Computed values

CrF6Zn [R-3], uniaxial strain ∥ [0001]: +2.4%, transverse dimensions constant by GGA-PBEsol => magnetic moment 0.25 μ_B/atom
Sr2MnSnO6 [I4/m], +1.2% biaxial strain in the (001) plane by DD-r²SCANH => magnetic moment 0.30 μ_B/atom
AlGd3O [P-4m2] by HSE06 hybrid DFT => magnetic moment 0.00 μ_B/atom
AgMg3Ru2 [P4/mmm] by r2SCAN meta-GGA => magnetic moment 0.31 μ_B/atom
F6KRh [R-3], 15 GPa by DFT-LDA => magnetic moment 0.25 μ_B/atom
AlCoNiTi [F-43m] by HSE03 => magnetic moment 0.50 μ_B/atom
1T-VS2 [P-3m1] by r2SCAN meta-GGA => magnetic moment 0.33 μ_B/atom
GeMnRhRu [F-43m] by PBEsol+SOC => magnetic moment 1.00 μ_B/atom